According to ωB97M-V/SMD//B3LYP-D4, the first intermediate in the aqueous cleavage of the Ge-Ge bond of Ge(GeH3)(OH)F-GeH3 (a cluster model of germanium) by water (3 further explicit waters, in pure water, associative path; at this point: adduct) has a Ge-Ge Wiberg bond order (bond to the leaving group) of 0.93, an intrinsic atomic orbital charge on the central Ge of 0.93 e and an intrinsic atomic orbital charge on the leaving Ge of 0.25 e.